Simulation summary

Crystal & Space group & Functional & Result \\
\hline
Tl2ZrI5Cl & I4mm & r2SCAN+rVV10 & mean Bader basin volume (Tl) 35.7 Å³; mean Bader basin volume (Zr) 13.5 Å³; mean Bader basin volume (I) 45.2 Å³; mean Bader basin volume (Cl) 33.5 Å³ \\
BaZn2Ga6 & P4/mmm & r²SCAN & mean Bader basin volume (Ba) 27.0 Å³; mean Bader basin volume (Zn) 19.3 Å³; mean Bader basin volume (Ga) 19.3 Å³ \\
silver tetrafluoroaurate & Fddd & r²SCAN & mean Bader basin volume (Ag) 19.6 Å³; mean Bader basin volume (Au) 16.5 Å³; mean Bader basin volume (F) 13.4 Å³ \\
Sr3Au2In9 & Immm & r²SCAN & mean Bader basin volume (Sr) 20.5 Å³; mean Bader basin volume (Au) 28.2 Å³; mean Bader basin volume (In) 27.8 Å³ \\
Rb2SrPbCl6 & P21/c & r2SCAN+rVV10 & mean Bader basin volume (Rb) 28.7 Å³; mean Bader basin volume (Sr) 18.5 Å³; mean Bader basin volume (Pb) 23.8 Å³; mean Bader basin volume (Cl) 36.9 Å³ \\
Sr4PdAu & C2/c & r2SCAN+rVV10 & mean Bader basin volume (Sr) 32.9 Å³; mean Bader basin volume (Pd) 52.0 Å³; mean Bader basin volume (Au) 53.4 Å³ \\
BaPtBi & C2/m & r2SCAN+rVV10 & mean Bader basin volume (Ba) 28.8 Å³; mean Bader basin volume (Pt) 26.6 Å³; mean Bader basin volume (Bi) 36.9 Å³ \\
ZrPt2Zn3 & P6/mmm & r²SCAN & mean Bader basin volume (Zr) 16.0 Å³; mean Bader basin volume (Pt) 20.4 Å³; mean Bader basin volume (Zn) 13.1 Å³ \\
Ba2PtRhO6 & C2/m & r²SCAN & mean Bader basin volume (Ba) 21.9 Å³; mean Bader basin volume (Pt) 12.5 Å³; mean Bader basin volume (Rh) 11.2 Å³; mean Bader basin volume (O) 12.0 Å³ \\
Nb6IrPt & Pm-3 & r²SCAN & mean Bader basin volume (Nb) 15.0 Å³; mean Bader basin volume (Ir) 23.8 Å³; mean Bader basin volume (Pt) 23.3 Å³ \\
SrPdRuO6 & P312 & r²SCAN & mean Bader basin volume (Sr) 17.7 Å³; mean Bader basin volume (Pd) 10.9 Å³; mean Bader basin volume (Ru) 9.5 Å³; mean Bader basin volume (O) 14.3 Å³ \\
2H-silver & - & r²SCAN & mean Bader basin volume (Ag) 17.3 Å³ \\
LaSc & P4/mmm & r²SCAN & mean Bader basin volume (La) 32.4 Å³; mean Bader basin volume (Sc) 29.2 Å³ \\
Tl2Pb3ZrSe6 & C2/m & r2SCAN+rVV10 & mean Bader basin volume (Tl) 28.5 Å³; mean Bader basin volume (Pb) 26.8 Å³; mean Bader basin volume (Zr) 14.4 Å³; mean Bader basin volume (Se) 31.8 Å³ \\
Y3MgRu & Fmmm & r²SCAN & mean Bader basin volume (Y) 21.0 Å³; mean Bader basin volume (Mg) 33.4 Å³; mean Bader basin volume (Ru) 34.4 Å³ \\
NpOAt & P4/nmm & r2SCAN+rVV10 & mean Bader basin volume (Np) 20.3 Å³; mean Bader basin volume (O) 12.0 Å³; mean Bader basin volume (At) 46.1 Å³ \\
Ca2InSn & P21/m & r²SCAN & mean Bader basin volume (Ca) 16.5 Å³; mean Bader basin volume (In) 43.2 Å³; mean Bader basin volume (Sn) 47.0 Å³ \\
Ca13Y6F43 & R3 & r²SCAN & mean Bader basin volume (Ca) 11.5 Å³; mean Bader basin volume (Y) 12.2 Å³; mean Bader basin volume (F) 13.2 Å³ \\
RbNTeO3F4 & P-1 & r²SCAN & mean Bader basin volume (Rb) 25.9 Å³; mean Bader basin volume (N) 5.5 Å³; mean Bader basin volume (Te) 15.8 Å³; mean Bader basin volume (O) 15.3 Å³; mean Bader basin volume (F) 15.6 Å³ \\
Co2Ta9S6 & P-62m & r²SCAN & mean Bader basin volume (Co) 15.0 Å³; mean Bader basin volume (Ta) 14.7 Å³; mean Bader basin volume (S) 22.0 Å³ \\
Ag2UW2O10 & Pnma & r²SCAN & mean Bader basin volume (Ag) 18.4 Å³; mean Bader basin volume (U) 14.3 Å³; mean Bader basin volume (W) 9.0 Å³; mean Bader basin volume (O) 13.3 Å³ \\
La3IrAu2 & C2/m & r²SCAN & mean Bader basin volume (La) 22.9 Å³; mean Bader basin volume (Ir) 33.0 Å³; mean Bader basin volume (Au) 34.9 Å³ \\
La3Ni2Sn4 & C2/m & r²SCAN & mean Bader basin volume (La) 24.3 Å³; mean Bader basin volume (Ni) 20.2 Å³; mean Bader basin volume (Sn) 31.0 Å³ \\
orthorhombic calcium hydride & - & r²SCAN & mean Bader basin volume (Ca) 13.3 Å³; mean Bader basin volume (H) 11.1 Å³ \\
Mg2Ni3O8 & C2/m & r2SCAN+U & mean Bader basin volume (Mg) 5.0 Å³; mean Bader basin volume (Ni) 6.5 Å³; mean Bader basin volume (O) 12.0 Å³ \\
HfTiSi2 & P21/m & r²SCAN & mean Bader basin volume (Hf) 14.2 Å³; mean Bader basin volume (Ti) 11.0 Å³; mean Bader basin volume (Si) 19.2 Å³ \\
C12H16Cl2O3S & P-1 & r2SCAN+rVV10 & mean Bader basin volume (C) 9.6 Å³; mean Bader basin volume (H) 6.3 Å³; mean Bader basin volume (O) 17.2 Å³; mean Bader basin volume (S) 5.4 Å³; mean Bader basin volume (Cl) 29.5 Å³ \\
Rh10As4P & R-3m & r²SCAN & mean Bader basin volume (Rh) 16.1 Å³; mean Bader basin volume (As) 13.2 Å³; mean Bader basin volume (P) 11.9 Å³ \\
Ti3Pd2Si3 & Cmcm & r²SCAN & mean Bader basin volume (Ti) 11.1 Å³; mean Bader basin volume (Pd) 19.0 Å³; mean Bader basin volume (Si) 16.2 Å³ \\
TaCrMn & Imma & r²SCAN & mean Bader basin volume (Ta) 15.5 Å³; mean Bader basin volume (Cr) 12.5 Å³; mean Bader basin volume (Mn) 13.1 Å³ \\
Y2Fe2Al2C & C2/m & r²SCAN & mean Bader basin volume (Y) 15.6 Å³; mean Bader basin volume (Fe) 17.8 Å³; mean Bader basin volume (Al) 20.1 Å³; mean Bader basin volume (C) 14.1 Å³ \\
In2Te2S & I41md & r2SCAN+rVV10 & mean Bader basin volume (In) 23.4 Å³; mean Bader basin volume (Te) 45.7 Å³; mean Bader basin volume (S) 42.6 Å³ \\